r2SCAN ΔSCF on r2SCAN+rVV10 geometries predicts that an N atom (bonded to 2 C and Hf; one of 2 alike) of intact adsorbed Hf(NEtMe)4 on bare, unpassivated (-111) surface of the monoclinic polymorph of ZrO2 (at a coverage of 0.75/nm²) (remark: not checked against measurements) has a change in N 1s binding energy from its value for N bonded to 2 C and one Hf in tetrakis(ethylmethylamido)hafnium(IV) vapour of -0.68 eV, an initial-state contribution to the N 1s core-level shift relative to N bonded to 2 C and Hf in gas-phase Hf(NEtMe)4 of 0.26 eV and a final-state term ΔE_final of the N 1s binding-energy shift from N with 2 C and one Hf as nearest neighbours in Hf(NEtMe)4 vapour of -0.94 eV.
RPBE//rev-vdW-DF2 gives MoI* + H* → Mo* + HI* on the silicon-terminated (110) surface of Mo3Si (remark: probably too high; no saddle, and the path may rise further) an Ea along the proposed path (from separately adsorbed reactants) of 1.87 eV.